kesterite ZnCu2GeTe4, (001) plane strained biaxially by +1.6%, remaining dimensions unchanged | DFT (LDA) | strain energy per atom 5.298 meV/atom | mean in-plane stress (negative in compression) 1.951 GPa
Zr2NbO6 (P-3m1), +2.4% isotropic strain within the (0001) plane | DFT-PBEsol | strain energy per atom 9.917 meV/atom | mean in-plane stress (negative in compression) 6.165 GPa
TiPbCaSrO6 (I-4), -0.75% isotropic strain within the (001) plane | DFT (r2SCAN) | strain energy per atom 1.193 meV/atom | mean in-plane stress (negative in compression) -2.010 GPa
graphite (C) (P63/mmc), -1.6% biaxial strain in the (0001) plane | rev-vdW-DF2 | strain energy per atom 18.36 meV/atom | mean in-plane stress (negative in compression) -21.63 GPa